Calculated properties

1. reaction H2O2 + Si(SiH3)4 → H2O + Si(SiH3)3(OSiH3) in aqueous solution, un-ionized molecules at 1 M in pure water, without explicit solvation: ωB97M-V/C-PCM//B3LYP-D4 (remark: checked against only a few measurements) free-energy change ΔG from reactants to products at 25 °C -466.9 kJ mol⁻¹
2. AlP (F-43m), antiphase boundary on (112), after sliding sideways from the ideal structure, mean of two inequivalent boundaries: HSE06 on r2SCAN geometries (remark: not checked against measurements; the cell has little or no gap; the two boundaries charge each other, so it depends on their spacing) planar fault energy 1471 mJ/m²
3. Σ17 (223)[1-10] symmetric tilt grain boundary in fluorite CoSi2: PBEsol (remark: not checked against measurements; may include another fault beside the boundary; a lower structure may exist; the work of separation may be too high; may not be converged; may depend on the cell's size; the boundary is a wide layer) work of separation 2.81 J/m²
4. isolated Mg atom on a suspended pristine InSe monolayer: RPBE on r2SCAN+rVV10 geometries (remark: not checked against measurements; may not be converged; a trap on the path costs more to leave) activation energy for penetration of the sheet from the site where it lands 1.10 eV
5. amorphous In-Ga-Zn oxide (In:Ga:Zn = 1:3:6), In atom (bonded to 6 O; 2.71 Å from the defect) at interstitial H (charge -1; as a hydroxyl; nearest metals Zn at 2.4 Å, Zn at 2.7 Å, In at 2.7 Å, In at 2.7 Å and In at 2.8 Å): LAK on r2SCAN geometries (remark: such values missed their lab check, which had only other elements; a learned potential made the glass; metals trap two of the electrons, and in HSE06 such forms are almost never as stable as charge +1; includes a lasting rearrangement of the glass) ¹¹⁵In quadrupolar coupling constant C_Q 187 MHz
6. an O vacancy near the interface of Al2O3 on 4H-SiC(0001), 3.1 Å into the amorphous Al2O3 from interface 2, the C face, (000-1), of 4H-SiC against Al2O3, at a site bonded to 3 Al: TASK (remark: one site in one model; a nearby site is lower; a lower state of another sort isn't counted; the same calculation in HSE06 missed its lab check) thermodynamic transition level ε(+1/0) relative to the 4H-SiC valence band maximum 1.43 eV
7. HfZrO4 (P21), Cu on Hf's site, an ordered alloy: r2SCAN with HSE06 band edges (remark: such peaks were too low in GaN; this method missed its lab check on levels) vertical emission energy for radiative electron capture by the -1 state 3.04 eV
8. BPSG (Si28B6P4O75 model, Si:B:P = 14:3:2), reaction Si-O + NH3 → Si-NH2 + H-O of one molecule with one Si-O bond, scissile bond 1.63 Å, one site picked for a low-lying TS, Si reaction center bound to 4 O, departing O bound to 1 P and 1 Si at 151° from the scissile bond: r2SCAN+rVV10 (remark: barely checked against measurements; the glass is a bond-switching model; probably about 0.2 eV too low, to judge by coupled cluster on molecules) energy of the activated complex relative to the free gas and the bare glass 0.10 eV, barrier height from the molecule's lowest-energy configuration adjacent to the bond 0.64 eV
9. Cu2O(100) with 5.6 bridging OH per nm² (a model of copper's native oxide) versus methylated amorphous SiO2 (a model of SiOCH), with 2.8 Si-CH3 and 1.4 OH per nm², initial uptake of bis(ethylcyclopentadienyl)ruthenium after the inhibitor acetic acid (100 Pa; a layer with a one-molecule gap in each cell wherever it stays, which leaves SiOCH with none), precursor at 10 Pa: transition-state theory on r2SCAN+rVV10 (no better than guessing on published processes) (remark: this method missed its lab check on sticking probabilities; first steps on ideal surfaces, not a film's selectivity; one patch of a glass that a learned potential made; the limits are for a further step that takes 1 s or no time; the slab may have a lower form; this approach missed its lab check on selectivity; uptake on SiOCH may be too high; uptake on oxidised Cu may be too low) lower bound on log₁₀(r_Cu,ox/r_SiOCH) for oxidized Cu at 150 °C 2.8, upper end of the estimated range of log10 of the oxidized Cu to SiOCH uptake rate ratio at 150 °C 6.7
10. Si(001) with an overlayer of SiO2, Si atom (bonded to 3 O at 1.61 to 1.62 Å and 1 Si at 2.32 Å; 1.4 Å from the defect's centre; 5.1 Å into the amorphous SiO2 from the interface) at an O vacancy (charge 0; 5.3 Å into the amorphous SiO2 from the interface) in a stack: HSE06 (remark: one small model of the interface) ground-state IAO charge of Si 1.43 e
11. non-crystalline InGaZnO4 formed by cooling at 3 kelvin per picosecond, O atom (bonded to 1 In, 1 Ga and 2 Zn at 1.89 to 2.16 Å), undefected host, quenched structure no. 4: LAK on r2SCAN geometries (remark: such values missed their lab check; a learned potential made the glass) ¹⁷O quadrupole coupling C_Q (eQV_zz/h) -2.51 MHz
12. SiH4 adsorbed on TiN(111) with a full monolayer of NH at the next N lattice sites, molecularly adsorbed at 1.08 per nm²: r2SCAN+rVV10 (remark: an idealized termination) shortest adsorbate-surface Si(ads)···H(surf) contact (non-bonded) 2.97 Å, largest change in silicon-hydrogen bond length on adsorption 0.002 Å
13. CH3CHOH adsorbed on Rh(111) precovered with 6.0 Cl per nm², 1.01 nm² cell: rev-vdW-DF2 shortest C–Rh bond length between adsorbate and surface 2.11 Å, shortest O–Rh bond length between adsorbate and surface 2.16 Å, length of the longest C-H bond within the adsorbed species 1.11 Å, d(C–C) in the adsorbate 1.50 Å, C–O bond distance in the adsorbate 1.45 Å, O–H bond distance in the adsorbate 1.00 Å
14. oxygen vacancy (V_O) in amorphous indium gallium zinc oxide with In:Ga:Zn = 3:1:1, averaged over oxygen sites bound to 1 indium, 2 gallium and 1 zinc atoms: r2SCAN (remark: a learned potential made the glass; not checked against measurements) ΔE_site relative to the average oxygen site (charge +2) -0.15 eV
15. free pair of neutral silver and tin atoms, lowest state found, referenced to the free atoms: scalar-relativistic ωB97M-V (remark: not checked against measurements) energy relative to the separated atoms at R = 2.4 Å -1.426 eV
16. a-Si3N4 with 4.3 NH2/nm² and 4.3 NH/nm², reaction N-H* + HfCp2Me2 → N-Hf(C5H5)2Me* + CH4 (HfCp2Me2 = bis(cyclopentadienyl)dimethylhafnium) at a full inhibitor layer of acetic acid (bound by AcOH + NH2* → C2H3O2* + NH3; 4.3 per nm²), less one molecule per cell,, cell footprint 1.16 nm², gas pressure set to 10 Pa: transition-state theory on r2SCAN+rVV10 (remark: not checked against measurements; its edge-sharing tetrahedra may be unusually reactive; one patch of a glass that a learned potential made; the slab has a lower form; with estimated vibrations) Arrhenius Ea of the reaction from the adsorbed state at 250 °C 1.55 eV, log10 of the prefactor of the reaction from the adsorbed state in s⁻¹ at 250 °C 10.6, log k (base 10, k in s⁻¹) for the surface reaction from the adsorbed state at 250 °C -4.4, log kb (base 10, backward reaction, s⁻¹) at 250 °C -9.8, log10 of the reactive sticking probability at 250 °C -14.2